First-principles data

TiTa2W3 (Amm2) by HSE06 → computed bandgap energy 0.00 eV
Al4N3P (Pm) by PBEsol → computed bandgap energy 0.46 eV
ordered Ca2SnTe0.5Se2.5 (C2/m) by DD-r²SCANH → computed bandgap energy 1.97 eV
LaPdAs (I41md) by AM05+SOC → computed bandgap energy 0.00 eV
ordered NiAl0.5Ga0.5 (P4/mmm) by HSE06 → computed bandgap energy 0.00 eV
Cu6S4Se4SnW (Imm2), biaxially strained by +2.4% in the (010) plane by PBEsol+SOC → computed bandgap energy 0.18 eV
Nb5Pt (Cmmm) by HSE06 → computed bandgap energy 0.00 eV
As2AuCs4Cu (C2/m), ε_[100] = -1.5%, uniaxial by r2SCAN → computed bandgap energy 1.14 eV
PdAu2Zn (I-4m2), on the lattice of NiAu2Zn by HSE06 → computed bandgap energy 0.00 eV
Co3HfZn2 (P4/mmm), at the lattice parameters of VCo3Zn2 by HSEsol → computed bandgap energy 0.00 eV
AuCu3 (Pmm2), at the lattice parameters of AuAg3 by HSE12s → computed bandgap energy 0.00 eV; vs experimental value: unstrained AuCu3 (Fm-3m): band gap = 0 eV (a metal, no gap)
Hg2MnS2Se2Zn (P1), biaxially strained by +1.5% in the (001) plane by HSE06 → computed bandgap energy 1.30 eV
HfNiSi2 (Pmn21) by HSE12s → computed bandgap energy 0.00 eV
ordered Mg0.25Cd0.25Zn0.5 (I4/mmm) by HSE06 → computed bandgap energy 0.00 eV
GaGeNa (P63/mmc) by HSE06 → computed bandgap energy 0.68 eV
Cl6LiNa2Rh (R3), ε_[0001] = -0.8%, uniaxial by HSE06 → computed bandgap energy 3.72 eV